First-principles data

formula	space group	system	functional	WF [eV]
(0 1 3) orthorhombic Mn₂Fe₂PS₃ surface	Amm2, no. 38	-	r2SCAN	5.11
(213̄0) hexagonal Ba₃MgTe₂S₃ surface	P6₃/mcm, no. 193	-	r²SCAN+rVV10	2.87
(0 1 0) monoclinic Pd₂Pt surface	C2/m, no. 12	-	r²SCAN+rVV10	5.08
(112̄0) rhombohedral Ru₃OsSi₄ surface	R3̄m, no. 166	-	r2SCAN	5.01
(1 1 0) monoclinic Cs₇Ag₄ surface	C2/m, no. 12	-	PBEsol	1.92
(0001) hexagonal Li₂Hg surface	P6₂22, no. 180	-	r2SCAN	3.63
TiMoC2	P63/mmc	(10-12) surface	r2SCAN	4.46
(2 1 0) orthorhombic MoNiB₂ surface	Pnma, no. 62	NM calculation	r2SCAN	4.85
(0001) rhombohedral Ba₃Pd₂Cu₂ surface	R3̄m, no. 166	-	r²SCAN+rVV10	2.66
(2 0 1̄) monoclinic Ba₃Sb surface	C2/m, no. 12	-	r²SCAN+rVV10	2.46
(1 0 0) orthorhombic Sc₂Si₃ surface	Fdd2, no. 43	-	r2SCAN	3.60
(2 0 1) orthorhombic TaPt₃ surface	Pmmn, no. 59	-	r2SCAN	5.10